{"compound": "tetragonal ZrPtO₄ (zirconium platinum oxide)", "space_group": "I4₁md, #109", "method": "DFT-HSE06", "formation enthalpy [eV/atom]": -2.02}
{"compound": "trigonal ordered Mg₀.₅Zn₀.₅Se", "space_group": "P3m1, #156", "system": "[0001] axis strained uniaxially by +1.5%", "method": "HSE06@PBE", "calculated smallest direct gap [eV]": 2.579}
{"compound": "orthorhombic Cs₂SrClI₃", "space_group": "Immm, #71", "method": "DFT-PBEsol", "formation enthalpy [eV/atom]": -1.91}
{"compound": "cubic perovskite TlNiF₃", "method": "PET-OMat-S (machine-learned potential)", "cell volume per atom [A^3/atom]": 14.3}
{"compound": "cubic Rb₂PdH₆ (rubidium palladium hydride)", "space_group": "Fm3̄m, #225", "system": "ε_biax = -1% in the (001) plane", "method": "DFT-PBEsol", "strain energy [meV per atom]": 0.285, "mean biaxial stress (tension positive) [GPa]": -0.268}
{"compound": "monoclinic intermetallic Ru₃CoCu₆Al₂", "space_group": "Cm, #8", "system": "[010] axis strained uniaxially by +3%", "method": "DFT-r2SCAN", "N(E) within ~0.4 eV of EF [states/eV per atom]": 0.546, "DOS spin polarization near EF [%]": -10.46, "largest on-site spin moment [μB]": 2.054}
{"compound": "orthorhombic ordered NbSn₁.₅Ge₀.₅", "space_group": "Fdd2, #43", "system": "[001] axis strained uniaxially by -1.2%", "method": "DFT-r2SCAN", "first-shell Ge bond distance (max.) [Å]": 2.871, "average lateral strain [%]": 0.386}
{"compound": "tetragonal MgCu₂TiTe₄ (magnesium copper titanium telluride)", "space_group": "I4̄2m, #121", "method": "WC", "remark": "without LO-TO splitting", "highest Γ-point phonon frequency [cm-1]": 295}
{"compound": "trigonal Ta₂WS₂Se₄", "space_group": "P3m1, #156", "method": "rev-vdW-DF2", "formation enthalpy [eV/atom]": -0.80}
{"compound": "rhombohedral Cs₆BiSbSe₆", "space_group": "R3m, #160", "system": "same cell size and shape as Cs₆BiSbTe₆", "method": "DFT-HSE06", "calculated E_gap [eV]": 2.51}
{"compound": "trigonal GaAl₂P₃ (gallium aluminum phosphide)", "space_group": "P3m1, #156", "system": "[0001] axis strained uniaxially by +1.6%", "method": "MACE-MPA-0 (machine-learned potential)", "cell volume per atom [A^3/atom]": 21.0}
{"compound": "HfMnSe4", "space_group": "C2/m", "method": "DFT (LDA)", "remark": "doubtful: it includes the strain energy of another functional's geometry", "formation enthalpy [eV/atom]": -0.75}
{"compound": "Fe2WCSn", "space_group": "P4/mmm", "method": "DFT (LDA)", "N(E) within ~0.2 eV of EF [states/eV per atom]": 0.699, "DOS spin polarization near EF [%]": -47.79, "largest on-site spin moment [μB]": 1.819}
{"compound": "tetragonal Hg₂Zn₂SeTe₃", "space_group": "P4̄m2, #115", "method": "PBEsol0", "energy at which optical absorption first reaches 10 per micrometre [eV]": 2.426, "reflectivity at 589 nm [%]": 27.89, "real part of the complex refractive index at 589 nm": 3.200, "k at 589 nm": 0.331, "real part of the complex refractive index at 193 nm": 2.358, "k at 193 nm": 2.052}
{"compound": "trigonal intermetallic Y₂Pt₃PdAl₂", "space_group": "P3m1, #156", "system": "[0001] axis strained uniaxially by -1%", "method": "MACE-MPA-0 (machine-learned potential)", "cell volume per atom [A^3/atom]": 19.1}
{"compound": "BaSiO3", "space_group": "P212121", "system": "at 6 GPa", "method": "DFT-PBEsol", "cell volume per atom [A^3/atom]": 14.5}
{"compound": "tetragonal Pt₅PbGe (platinum lead germanide)", "space_group": "P4/mmm, #123", "method": "DFT-r2SCAN", "mass per unit volume [g/cc]": 17.64, "mean NN distance [Å]": 2.610, "lattice constant a [Å]": 4.036, "c lattice constant [Å]": 7.255, "average distance from the Pb site to its 12 nearest neighbors [Å]": 2.908}
{"compound": "Pd3TaTeSe7", "space_group": "Pm", "system": "-1.2% uniaxial strain along [001]", "method": "DFT (LDA)", "calculated E_gap [eV]": 0.00}
{"compound": "orthorhombic intermetallic VRh", "space_group": "Pmma, #51", "system": "same cell size and shape as TaRh", "method": "PET-OMAD-S (machine-learned potential)", "B0 [GPa]": 128}
{"compound": "hexagonal Ti₃VC₂P₂", "space_group": "P6̄m2, #187", "system": "20% unlike-species pairs, P6̄m2 ordering", "method": "DFT-PBEsol", "N(E) within ~0.4 eV of EF [states/eV per atom]": 0.458, "polycrystalline shear modulus in the Voigt-Reuss-Hill approximation [GPa]": 122.0, "Hill-averaged Young's modulus [GPa]": 306.8, "maximum zone-centre phonon frequency ω_max of the modelled cell [cm-1]": 615.3, "ΔE relative to the P3m1 configuration [meV per atom]": -0.545, "isotropic Poisson ratio (VRH)": 0.257}
{"compound": "hexagonal ordered Mg₀.₈₇₅Zn₀.₁₂₅", "space_group": "P6̄m2, #187", "system": "uniaxially strained by +1% along [11̄00], zero transverse strain", "method": "DFT-HSE06", "calculated E_gap [eV]": 0.00}
{"compound": "KBaAs", "space_group": "F-43m", "system": "on the lattice of KBaSb", "method": "DFT-PBEsol", "polycrystalline shear modulus in the Voigt-Reuss-Hill approximation [GPa]": 8.13, "Hill-averaged Young's modulus [GPa]": 19.75, "second-order elastic constant C11 [GPa]": 32.14, "second-order elastic constant C12 [GPa]": 1.20, "second-order elastic constant C44 [GPa]": 5.13}
{"compound": "D024 TiPt₃", "system": "ε_biax = +2% in the (0001) plane", "method": "DFT-PBEsol", "strain energy [meV per atom]": 16.13, "mean biaxial stress (tension positive) [GPa]": 8.717}
{"compound": "tetragonal intermetallic Co₄Fe₃Ni", "space_group": "P4̄m2, #115", "system": "at 6 gigapascals", "method": "PBEsol+DMFT", "calculated E_gap [eV]": 0.00}